Computed values

* zinc interstitial in amorphous SiO₂, charge +2, mean over cells' lowest sites: DFT (r2SCAN) (remark: this method missed its lab check; a learned potential made the glass) distance from Zn to its nearest atom 1.96 Å
* AsGa (F4̄3m, no. 216), zinc on the gallium sublattice at the Ga-core 30° Shockley partial dislocation, Burgers vector 1/6⟨112⟩, line along ⟨110⟩, glide plane (111), core structure: glide set, with its core atoms paired along the line, one defect per 16.0 Å of line: DFT (r2SCAN) distance from Zn to its nearest atom (in the bulk, charge -1) 2.43 Å, Löwdin charge of Zn (in the bulk, charge -1) 1.26 e
* zinc interstitial in amorphous CaMgSi₂O₆, charge +2, mean over cells' lowest sites: DFT (r2SCAN) (remark: this method missed its lab check; a learned potential made the glass) distance from Zn to its nearest atom 1.92 Å
* an extra Zn atom in amorphous LaAlO3, charge +2, mean over cells' lowest sites: DFT (r2SCAN) (remark: this method missed its lab check; a learned potential made the glass) distance from Zn to its nearest atom 1.92 Å
* Ru (P6₃/mmc, no. 194), Zn_Ru at the prismatic ⟨a⟩ edge dislocation, Burgers vector 1/3⟨11-20⟩, line along [0001], glide plane (1-100), one defect per 8.5 Å of line: DFT (PBEsol) distance from Zn to its nearest atom (at the core) 2.61 Å, Löwdin charge of Zn (at the core) 0.97 e, distance of its best site from the core's centre 1.6 Å, excess Voronoi volume of its best site in the clean core 21.2 %
* extra Zn atom in organosilicate glass (SiCOH) whose bridges are one-quarter CH₂, charge 0, mean over cells' lowest sites: DFT (r2SCAN) (remark: this method missed its lab check; the glass is a bond-switching model) distance from Zn to its nearest atom 1.51 Å
* extra Zn atom in PSG with P:Si = 1:8, charge +2, mean over cells' lowest sites: DFT (r2SCAN) (remark: this method missed its lab check; the glass is a bond-switching model) distance from Zn to its nearest atom 1.90 Å
* an extra Zn atom in borosilicate glass with four B to 15 Si, charge +1, mean over cells' lowest sites: DFT (r2SCAN) (remark: this method missed its lab check; the glass is a bond-switching model) distance from Zn to its nearest atom 2.19 Å
* Si (Fd3̄m, no. 227), Zn_i at the interstitial-type Frank partial, Burgers vector 1/3⟨111⟩, line along ⟨110⟩, fault plane (111), core structure: 5/7 ring, with every atom fourfold, one defect per 15.4 Å of line: DFT (r2SCAN) distance from Zn to its nearest atom (in the bulk, charge +1) 2.46 Å, Löwdin charge of Zn (in the bulk, charge +1) 1.24 e, Hirshfeld moment of Zn (in the bulk, charge +1) 0.15 μB
* Ge (Fd3̄m, no. 227), Zn_Ge at the 90° Shockley partial, Burgers vector 1/6⟨112⟩, line along ⟨110⟩, glide plane (111), core structure: glide set, with the double-period reconstruction, one defect per 16.1 Å of line: DFT (r2SCAN) distance from Zn to its nearest atom (in the bulk, charge -2) 2.38 Å, Löwdin charge of Zn (in the bulk, charge -2) 1.28 e
* Co (P63/mmc), Zn on Co's site at the basal ⟨a⟩ edge dislocation, Burgers vector 1/3⟨11-20⟩, line along ⟨1-100⟩, glide plane (0001), one defect per 8.7 Å of line: RPBE distance from Zn to its nearest atom (in the bulk) 2.54 Å, Löwdin charge of Zn (in the bulk) 0.89 e, Hirshfeld moment of Zn (in the bulk) 0.08 μB
* GaP (F-43m), Zn on Ga's site at the Ga core of the 90° Shockley partial, Burgers vector 1/6⟨112⟩, line along ⟨110⟩, glide plane (111), core structure: glide set, with the double-period reconstruction, one defect per 15.4 Å of line: DFT (r2SCAN) distance from Zn to its nearest atom (at the core, charge +1) 2.27 Å, Löwdin charge of Zn (at the core, charge +1) 1.24 e, distance of its best site from the core's centre (charge +1) 3.3 Å, excess Voronoi volume of its best site in the clean core (charge +1) 5.8 %